DFT results

calcium magnesium orthosilicate olivine; HSEsol; G (polycrystalline average): 60.7 GPa; orientation-averaged Young's modulus: 155 GPa; isotropic Poisson's ratio: 0.274; elastic stiffness constant C11: 162 GPa; elastic stiffness constant C12: 81.4 GPa; elastic stiffness constant C13: 64.0 GPa [experimental value: shear modulus 55.2 GPa (monticellite (olivine), single crystal, 298 K, isotropic average)]
baghdadite (Ca₃O₉Si₂Zr); r2SCANh; calculated lowest direct bandgap: 6.25 eV
hcp thallium metal; optB88-vdW; bulk elastic modulus: 30 GPa [experimental value: bulk modulus 36.4 GPa (isothermal)]
rubidium chlorate (RbClO₃) (R3m); revPBE+D3; lattice parameter along the a axis: 6.187 Å; cell parameter along the c axis: 8.512 Å [experimental value: a = 6.092, c = 8.173 Å (KBrO3 type)]